First-principles data

At the r2SCAN+D3(BJ) level, AcAgOSe in #129 (ε_biax = +0.5% in the (110) plane) shows an energy relative to the unstrained structure of 0.402 meV atom⁻¹ and a mean in-plane stress σ∥ (positive = tensile) of 0.608 GPa.
According to r2SCAN, CaTe3 in #41 has an E_form of -0.80 eV atom⁻¹.
According to HSE06+D3(BJ), TiMoS4 in #160 has a second-order elastic constant C33 of 66.40 GPa, a second-order elastic constant C44 of 20.62 GPa and a Poisson's ratio (Voigt–Reuss–Hill average) of 0.229.
According to AM05, CsScGeBr6 in #149 (remark: doubtful) has a conduction-band effective mass of 7.38 m_e.
At the LDA level, Cs2NbO3F in I4mm (remark: doubtful: it includes the strain energy of another functional's geometry) shows an E_form of -2.85 eV atom⁻¹.
At the r2SCAN+D4 level, K2CuGaF6 in C2/m shows a conduction-band effective mass of 0.80 m_e.
At the RPA@r2SCAN level, ZrAs in R3m (remark: doubtful: it includes the strain energy of another functional's geometry) shows an E_form of -1.21 eV atom⁻¹.
At the DD-RSH-CAM level, Pb3Zn2Se5 in R3m (-1% biaxial strain in the (0001) plane) shows a calculated bandgap of 1.26 eV.
According to HSE06+D3(BJ), ThOHI in #166 has a conduction-band effective mass of 1.23 m_e.
According to LDA, CaZnPH in #166 has a conduction-band effective mass of 0.42 m_e.
At the r2SCAN+rVV10 level, Ge4Sn in #12 (remark: doubtful: it includes the strain energy of another functional's geometry) shows an E_form of 0.03 eV atom⁻¹.
At the LDA level, NbPtGa in F-43m shows a volume of 17.5 Å3/atom.
According to PET-OMat-S (machine-learned potential), Ti2ZrMoC4 in #47 (remark: without LO-TO splitting) has a highest phonon wavenumber at q = 0 (without LO–TO splitting) of 677 cm-1.
At the HSE06 level, FrCs3I4 in #65 shows a calculated bandgap of 4.77 eV.
At the r2SCAN level, In2B3N5 in I-4m2 (at 2 GPa) (remark: without LO-TO splitting) shows a highest phonon wavenumber at q = 0 (without LO–TO splitting) of 1050 cm-1.
According to mBEEF, HfTeH2 in #160 has a conduction-band effective mass of 0.29 m_e.